formula  symmetry  case  method  remark  result  measured
ZnAs2Te  R3m  +0.5% biaxial strain in the (0001) plane  r2SCAN+D4  -  hole mass (harmonic mean over directions) 0.270 m_e; energy relative to the unstrained cell 0.405 meV/atom; mean in-plane stress, positive in tension 0.564 GPa  -
Co2PtFeMn2  P4mm  -  PBEsol  -  volume 12 Å³/atom  -
Cd2HgZn2Te5  R3m  -  LDA  doubtful: it includes the strain energy of another functional's geometry  energy of formation -0.2 eV/atom  -
ZnCd5MgTe7  R3m  -2% uniaxial strain along [11-20]  PBEsol  -  mean electron mass 0.08 m_e  -
PtCs2TeO6  P-3m1  -  LDA  -  volume 18 Å³/atom  -
TiW2Ge2  P4/mbm  -  r2SCAN  -  density 11.99 g/cm³; mean distance to the nearest neighbour 2.591 Å; lattice constant a 6.846 Å; lattice constant c 3.315 Å; mean distance from the W site to its 6 nearest neighbours 2.604 Å  -
LiRb2I3Br6  C2/m  -  PBEsol  -  energy of formation -1.0 eV/atom  -
PuTe  Pm-3m  -  SevenNet-0 (machine-learned potential)  -  shear modulus (Hill average) 11.75 GPa; Young's modulus (Hill average) 33.18 GPa; elastic constant C11 102.0 GPa; elastic constant C12 43.72 GPa; elastic constant C44 5.71 GPa; Poisson's ratio (Hill average) 0.412  -
Zn3MgS2Se2  Cmm2  -  HSE06  doubtful: it includes the strain energy of another functional's geometry  energy of formation -1.0 eV/atom  -
neptunium monosulfide  Fm-3m  +1.6% biaxial strain in the (001) plane  PBEsol  -  density 11.03 g/cm³; mean distance to the nearest neighbour 2.696 Å; shortest distance from S to its first shell of neighbours 2.696 Å; longest distance from S to its first shell of neighbours 2.741 Å; strain normal to the (001) plane -0.050 %  -
Nb2C  P-3m1  -  r2SCAN+rVV10  -  density of states within about 0.2 eV of the Fermi level 0.334 states/eV per atom; mean Fermi velocity 3.307 10⁵ m/s  -
ZrCo2Si2  I4/mmm  -1% uniaxial strain along [100]  r2SCAN  -  volume 13 Å³/atom  -
Lu6O3N2  C2/m  -1.5% biaxial strain in the (100) plane  r2SCAN  -  longest distance from Lu to its first shell of neighbours 2.369 Å; strain normal to the (100) plane 0.970 %  -
ordered Ge1.25Si1.75C  Pm  -  MACE-MPA-0 (machine-learned potential)  without LO-TO splitting  top optical phonon 600 cm-1  -
Al2GaP3  P3m1  -1.6% uniaxial strain along [0001]  LDA  -  calculated band gap 1.3 eV  -
Ga4CaO7  C2/c  +1% uniaxial strain along [010]  PBEsol  doubtful  hole mass (harmonic mean over directions) 1.693 m_e  -
ordered W0.5Mo0.5O3  R3m  -0.5% biaxial strain in the (0001) plane  PBEsol  -  calculated band gap 1.9 eV  -
MnO2  I4/m  -  HSE06  not the ground state  calculated band gap 2.9 eV  band gap = 1.3 eV (α)
TaEuSe4  C2/c  -  PBEsol  -  volume 25 Å³/atom  -
Zn2CdMg2S5  I-4m2  -  PBEsol+U  -  calculated band gap 2.3 eV  -
Mg4Cd2Se3S3  P1  -  PET-OMAD-S (machine-learned potential)  -  bulk modulus 52 GPa  -
GaInAg2Te4  I-42m  -  PET-OMAD-S (machine-learned potential)  -  bulk modulus 45 GPa  -
chromium hexafluoride  R-3  -0.75% biaxial strain in the (11-20) plane  r2SCAN+rVV10  -  density 3.407 g/cm³; mean distance to the nearest neighbour 1.738 Å; shortest distance from Cr to its first shell of neighbours 1.738 Å; longest distance from Cr to its first shell of neighbours 1.739 Å; strain normal to the (11-20) plane 0.385 %  -
RuMgO4  I4_1/a  -  r2SCAN  -  net moment 0.3 μB/atom  -
Ga3CoSc3Ge2  P-62m  -  HSE12s  -  density of states within about 0.2 eV of the Fermi level 0.206 states/eV per atom  -
ULi2S3  C2/m  -  HSE12  -  largest spin moment on one atom 1.877 μB  -
In4GaSb2As3  Cm  +1% biaxial strain in the (100) plane, other dimensions held  r2SCAN  -  energy relative to the unstrained cell 2.237 meV/atom; mean in-plane stress, positive in tension 1.218 GPa  -
Zn2Mg2CaSrGe4  C222  +1% uniaxial strain along [001]  r2SCAN  -  energy relative to the unstrained cell 0.392 meV/atom; uniaxial stress, positive in tension 0.693 GPa  -
PtAsS  P2_13  -  r2SCAN  -  density of states within about 0.4 eV of the Fermi level 0.455 states/eV per atom  -
PdPtBi2O8  P2/m  -  PET-OMAD-S (machine-learned potential)  -  volume 13 Å³/atom  -
ordered Ga0.375Al0.625As  Cm  +2.25% uniaxial strain along [001]  PBEsol  -  calculated smallest direct gap 0.824 eV  -
Ni2UGe2  I4/mmm  -  PBEsol+SOC  -  net moment 0.0 μB/atom  -